Computed values

At the DFT-PBEsol level, orthorhombic TaNb2W2Mo [Amm2] shows a longitudinal speed of sound in a polycrystal of 5.132 km/s, a transverse speed of sound in a polycrystal of 2.549 km/s and an elastic Debye temperature of 335.0 K.

At the DFT-PBEsol level, orthorhombic Mo2Ru2CoIrSi6 [Fmm2] shows a longitudinal speed of sound in a polycrystal of 5.889 km/s, a transverse speed of sound in a polycrystal of 2.323 km/s and an elastic Debye temperature of 317.9 K.

At the DFT-PBEsol level, orthorhombic VCu5 [Cmmm] (remark: not the ground state) shows a longitudinal speed of sound in a polycrystal of 5.218 km/s, a transverse speed of sound in a polycrystal of 2.531 km/s and an elastic Debye temperature of 371.6 K.

At the DFT-r2SCAN level, trigonal Ru3TiAl2 [P-3m1] shows a longitudinal speed of sound in a polycrystal of 6.822 km/s, a transverse speed of sound in a polycrystal of 3.765 km/s and an elastic Debye temperature of 522.5 K.

According to DFT-PBEsol, monoclinic Sn2PbO6 [Cm] has a longitudinal speed of sound in a polycrystal of 4.692 km/s, a transverse speed of sound in a polycrystal of 2.310 km/s and an elastic Debye temperature of 324.3 K.

At the PET-MAD-S 1.6 (machine-learned potential) level, K2TeI6 [Fm-3m] shows a longitudinal speed of sound in a polycrystal of 2.003 km/s, a transverse speed of sound in a polycrystal of 1.001 km/s and an elastic Debye temperature of 94.91 K.

According to PET-OMat-S (machine-learned potential), cubic CaLaZn4 [F-43m] has a longitudinal speed of sound in a polycrystal of 3.644 km/s, a transverse speed of sound in a polycrystal of 1.957 km/s and an elastic Debye temperature of 236.2 K.

At the DFT-PBEsol level, tetragonal ordered Ba0.5Sr0.5Cu2O2 [I-4m2] shows a longitudinal speed of sound in a polycrystal of 4.367 km/s, a transverse speed of sound in a polycrystal of 2.046 km/s and an elastic Debye temperature of 276.5 K.

At the DFT-PBEsol level, monoclinic BaSr2Pd6Sn3 [C2/m] shows a longitudinal speed of sound in a polycrystal of 3.580 km/s, a transverse speed of sound in a polycrystal of 1.892 km/s and an elastic Debye temperature of 218.5 K.

At the PET-OMAD-S (machine-learned potential) level, Nb2MoIr [Fm-3m] shows a longitudinal speed of sound in a polycrystal of 5.185 km/s, a transverse speed of sound in a polycrystal of 2.428 km/s and an elastic Debye temperature of 322.7 K.

According to PET-OMAD-S (machine-learned potential), cubic W3Cu [Pm-3n] has a longitudinal speed of sound in a polycrystal of 4.694 km/s, a transverse speed of sound in a polycrystal of 2.323 km/s and an elastic Debye temperature of 317.1 K.

At the DFT-PBEsol level, orthorhombic ZrVCu [Imma] shows a longitudinal speed of sound in a polycrystal of 5.431 km/s, a transverse speed of sound in a polycrystal of 2.709 km/s and an elastic Debye temperature of 363.9 K.